First-principles data

crystal, case, theory, remark, initial-state Zn 1s core-level shift (CLS) from the mean Zn binding energy in the defect-free film [eV], initial-state Zn 1s core-level binding energy shift relative to the same atom in the defect-free structure [eV]
"a-InGaZnO4 (low density, 5.24 g/cc)", "Zn atom (bonded to 3 O and 1 H; to 4 O without the defect; 1.76 Å from the defect) at an O vacancy holding one H (charge -1; as H on metal; the missing O was bonded to 1 In, 1 Ga and 1 Zn; nearest metals Ga at 1.8 Å, Zn at 2.1 Å, In at 2.3 Å, Zn at 2.9 Å and Zn at 3.2 Å)", r²SCAN, "not checked against measurements; a learned potential made the glass; it may ionize in a larger cell; metals trap two of the electrons, and in HSE06 such forms are almost never as stable as charge +1; without the cell's charged background, about 0.2 eV higher per unit of positive charge; with the core hole its sign may differ", 0.48, 0.79